Q: What does r2SCAN+rVV10 give for a Li(100) (Im-3m)/MgF2(100) (P4_2/mnm) stack?
A: The shortest distance across is 1.81 Å and the interface dipole is -0.16 eV.

Task: estimate the r2SCAN+rVV10 result for Fm-3m NdSb(100) on Cmcm YGe3(010).
Answer: shortest distance across 2.78 Å and contact potential -1.04 eV